compound, space group, system, functional, remark, result
3C-SiC, F-43m, "interstitial Si, net spin 0 μB at charge +4 and 1 μB at charge +3", HSE06, depends on the cell's size; such values missed their lab check, "relaxation energy (charge +4, from the geometry of charge +3) 0.14 eV; Huang Rhys factor (charge +4, from the geometry of charge +3) 1.5; effective phonon energy (charge +4, along the +4/+3 configuration coordinate) 69 meV; relaxation energy (charge +3, from the geometry of charge +4) 0.13 eV; Huang Rhys factor (charge +3, from the geometry of charge +4) 1.4; effective phonon energy (charge +3, along the +4/+3 configuration coordinate) 62 meV"
alpha-Al2O3, R-3c, "C on O's site, net spin 0 μB at charge +6 and 1 μB at charge +5, in a metastable form at charge +6", HSE06, it has rearranged away from the named sites; one charge is never the lowest (negative U); the same atoms are lower as another defect; an unsure charge correction; such values missed their lab check, "relaxation energy (charge +6, from the geometry of charge +5) 2.38 eV; Huang Rhys factor (charge +6, from the geometry of charge +5) 34; effective phonon energy (charge +6, along the +6/+5 configuration coordinate) 66 meV; relaxation energy (charge +5, from the geometry of charge +6) 2.49 eV; Huang Rhys factor (charge +5, from the geometry of charge +6) 32; effective phonon energy (charge +5, along the +6/+5 configuration coordinate) 75 meV"
HfZrO4 (hafnium zirconate), Pc, "hydrogen-tungsten pair (H_i–W_Hf), total magnetic moment 2 μB for q = +1 and 1 μB for q = 0, metastable configuration at q = 0", HSE06, such values missed their lab check, "relaxation energy (charge +1, from the geometry of charge 0) 1.14 eV; Huang Rhys factor (charge +1, from the geometry of charge 0) 31; effective phonon energy (charge +1, along the +1/0 configuration coordinate) 31 meV; relaxation energy (charge 0, from the geometry of charge +1) 0.78 eV; Huang Rhys factor (charge 0, from the geometry of charge +1) 23; effective phonon energy (charge 0, along the +1/0 configuration coordinate) 25 meV"
α-quartz silicon(IV) oxide, P3221, "hydrogen-carbon pair (H_i–C_Si), total magnetic moment 1 μB for q = 0 and 0 μB for q = -1, metastable configuration at q = 0", HISS, one charge is never the lowest (negative U); such values missed their lab check, "relaxation energy (charge 0, from the geometry of charge -1) 2.53 eV; Huang Rhys factor (charge 0, from the geometry of charge -1) 20; effective phonon energy (charge 0, along the 0/-1 configuration coordinate) 124 meV; relaxation energy (charge -1, from the geometry of charge 0) 3.24 eV; Huang Rhys factor (charge -1, from the geometry of charge 0) 31; effective phonon energy (charge -1, along the 0/-1 configuration coordinate) 103 meV"
beta-Ga2O3, C2/m, "S on O's site next to a vacancy of Ga, on the Ga site with 4 O neighbours at a mean 1.84 Å and the O site with 3 Ga neighbours at a mean 1.91 Å, net spin 1 μB at charge -2 and 0 μB at charge -3", HISS, one charge is never the lowest (negative U); such values missed their lab check, "relaxation energy (charge -2, from the geometry of charge -3) 1.05 eV; Huang Rhys factor (charge -2, from the geometry of charge -3) 26; effective phonon energy (charge -2, along the -2/-3 configuration coordinate) 34 meV; relaxation energy (charge -3, from the geometry of charge -2) 1.06 eV; Huang Rhys factor (charge -3, from the geometry of charge -2) 26; effective phonon energy (charge -3, along the -2/-3 configuration coordinate) 34 meV"
diamond cubic elemental silicon, Fd-3m, "nickel-indium pair (Ni_i–In_Si), total magnetic moment 1 μB for q = 0 and 0 μB for q = -1, metastable configuration at q = 0", HISS, such values missed their lab check, "relaxation energy (charge 0, from the geometry of charge -1) 0.48 eV; relaxation energy (charge -1, from the geometry of charge 0) 0.47 eV"
cubic diamond (carbon), -, "silicon–vacancy pair (v_C–Si_C), total magnetization (μB): 1 for q = -1, 0 for q = -2", r2SCAN, such values missed their lab check, "relaxation energy (charge -1, from the geometry of charge -2) 0.04 eV; Huang Rhys factor (charge -1, from the geometry of charge -2) 0.43; effective phonon energy (charge -1, along the -1/-2 configuration coordinate) 93 meV; relaxation energy (charge -2, from the geometry of charge -1) 0.05 eV; Huang Rhys factor (charge -2, from the geometry of charge -1) 0.50; effective phonon energy (charge -2, along the -1/-2 configuration coordinate) 104 meV"